{"compound": "LiPbPuCl6", "space_group": "P-31c", "method": "r2SCAN+rVV10", "magnitude of ms(Pu) with SOC [Bohr magnetons]": 4.54, "spin contribution to the total magnetic moment with SOC [μB per formula unit]": 4.85}
{"compound": "O6PbPuY", "space_group": "P-31c", "method": "r2SCAN+U", "magnitude of ms(Pu) with SOC [Bohr magnetons]": 1.14}